formula & symmetry & system & theory & remark & substitution energy [eV] \\
\hline
ordered Cd0.25Hg0.5Zn0.25S & I-42m & copper at the zinc position, 1 in every 4 substituted & PET-OMat-S (machine-learned potential) & - & 1.5 \\
strontium stannate & R-3c & antimony at the tin position, 1 in every 8 substituted & WC & doubtful: it includes the strain energy of another functional's geometry & 1.3 \\
ordered Mg0.5Zn0.5O & Pmc21 & fluorine at the oxygen position (next to 3 Mg and 1 Zn), 1 in every 16 substituted & DFT (PBEsol) & - & 0.4 \\
Sr2AlNbO6 & Fm-3m & Fe substituting for Nb, 1 in 4 & hybrid DFT (HSE06) & doubtful: it includes the strain energy of another functional's geometry & 8.1 \\
yttrium orthovanadate & I41/amd & scandium at the vanadium position, 1 in every 6 substituted & DFT (PBEsol) & - & 4.5 \\
In2Ge2O7 & Fd-3m & Sr substituting for In, 1 in 8 & DFT (r2SCAN) & - & -0.9 \\
Cu2ZnSnS4 & I-42m & Zr substituting for Zn, 1 in 4 & hybrid DFT (HSE06) & doubtful: it includes the strain energy of another functional's geometry & -0.1 \\
vanadium monoselenide & Cmcm & molybdenum at the vanadium position, 1 in every 16 substituted & DFT (PBEsol) & - & 1.4 \\
ordered ZnS0.5Te0.5 & R3m & antimony at the sulfur position (site 1 of 2), 1 in every 8 substituted & DFT (PBEsol) & - & 2.2 \\
Ba2CuGa7 & Cmm2 & cadmium at the gallium position (site 2 of 5), 1 in every 21 substituted & AM05 & doubtful: it includes the strain energy of another functional's geometry & 0.5 \\
pyrite-type iridium oxide & - & nitrogen at the oxygen position, 1 in every 16 substituted & DFT (r2SCAN) & - & 1.9 \\
InMoO4F & C2/m & As substituting for O (site 3 of 3), 1 in 16 & DFT (PBEsol) & - & 4.9 \\